| Formula | Symmetry | Case | experimental value | Functional | Remark | Result |
|---|---|---|---|---|---|---|
| ordered GaAs₀.₅Sb₀.₅ | R-3m | same cell size and shape as Al₂AsSb | unstrained GaAs0.5Sb0.5 (alloy, F-43m): band gap 0.81 eV | GGA-PBEsol | - | computed bandgap 0.00 eV |
| Mo3W5 | Cmmm | on the lattice of Ta3W5 | - | HSE06 | - | DOS near EF (about ±0.2 eV) 0.375 states/eV per atom |
| AsIn₄NP₂ | R3m | at 2 gigapascals | - | GGA-PBEsol | without LO-TO splitting | highest phonon wavenumber at q = 0 (without LO–TO splitting) 499 1/cm |
| strontium silver lead sulfide SrAg₂PbS₄ | I-42m | uniaxial [100] strain of +0.75% | - | TM | - | DOS near EF (about ±0.2 eV) 0.569 states/eV per atom |